Calculated properties

According to DFT-HSE06, Fe on Hf's site in HfZrO4 (Pc) (net spin 4 μB at charge +2 and 5 μB at charge +1, in a metastable form at charge +2) (remark: the same atoms are lower as another defect; may be a broken-symmetry spin state; the spin is unsure; such values missed their lab check) has an effective phonon energy (charge +2, along the +2/+1 configuration coordinate) of 26 meV, a relaxation energy (charge +1, from the geometry of charge +2) of 1.24 eV, a Huang Rhys factor (charge +1, from the geometry of charge +2) of 36, an effective phonon energy (charge +1, along the +2/+1 configuration coordinate) of 29 meV and an emission width at 0 K (electron capture at charge +2) of 0.53 eV.
At the LAK on r2SCAN geometries level, an O atom (bonded to 2 Ga and 1 Zn; 2.93 Å from the defect) at interstitial H (charge +1; as a hydroxyl; nearest metals Ga at 2.3 Å, Zn at 2.6 Å, Zn at 2.6 Å, Ga at 3.1 Å and Zn at 3.1 Å) in amorphous GaZnO_x (Ga/Zn = 2/1) (remark: such values missed their lab check; a learned potential made the glass) shows a quadrupole coupling C_Q of ¹⁷O of 6.18 MHz.
At the r2SCAN+rVV10 level, an O atom (bonded to N, and to Co of the surface) of intact adsorbed N2O on clean Co(0001) (adsorbed at an areal density of 1.19/nm²) (remark: at best metastable, as a reacted form is lower) shows a bond length O-N of 1.37 Å, a bond length O-Co (to the surface) of 1.86 Å and a height above the adsorbate-free surface's top heavy atom of 2.0 Å.
According to DFT (LDA), polar Pca2₁ Hf$_{0.5}$Zr$_{0.5}$O$_2$ containing Sc on 12.5% of cation sites together with compensating O-site vacancies on 3.12% of O sites (Hf$_{14}$Zr$_{14}$Sc$_4$O$_{62}$ SQS (one configuration), (001) film strained biaxially by +2%, collective polarization reversal, o-t-o path) (remark: not checked against measurements; the tetragonal structure is distorted) has a switching barrier of 23.7 meV per formula unit, an energy of the reversed state relative to the start, with the dopants left in place of 5.8 meV per formula unit and a spontaneous polarization (half the charge switched along c) of 40.3 μC/cm².
At the optB86b-vdW on r2SCAN geometries level, Sb on Al's site in NiAl (Pm-3m) (rich limits set by the pure elements or spontaneous vacancies, ignoring other compounds) (remark: not checked against measurements) shows a solution energy (Ni-rich, Sb from bulk Sb) of 0.73 eV and a solution energy (Al-rich, Sb from bulk Sb) of 1.80 eV.
According to r2SCAN with HSE06 band edges + a polaron self-interaction correction, K on Al's site in GaAl7N8 (Cm) (an ordered alloy, on the 2a site with 4 N neighbours at a mean 1.90 Å) (remark: a lower state may be missing; such peaks were too low in GaN) has an emission peak if radiative (electron capture at charge -1) of 1.89 eV.
According to ωB97X-D3(BJ), the gas-phase ligand exchange Sn(N(CH3)2)4 + Zn(C2H5)2 → Sn(N(CH3)2)3(C2H5) + Zn(N(CH3)2)(C2H5) has a Sn-C distance (new bond in the first product) of 2.13 Å, a Sn-C Mayer bond order (new bond in the first product) of 1.03, a Hirshfeld charge on the Sn in the first product of 0.62 e, a Zn-N distance (new bond in the second product) of 1.82 Å, a Zn-N Mayer bond order (new bond in the second product) of 0.98 and a Hirshfeld charge on the Zn in the second product of 0.50 e.
According to DFT-r2SCAN, magnesium diffusion via vacancies in Nb$_4$N$_3$ (I4/mmm) (substituting for Nb, as a complex with a vacant Nb site) has a Bader charge of Mg (at the transition state) of 1.71 e, a magnetic moment of Mg (at the transition state) of 0 μB, a relaxation volume (at the transition state) of -2.8 Å³ and a shortest Mg-N distance (at the transition state) of 2.11 Å.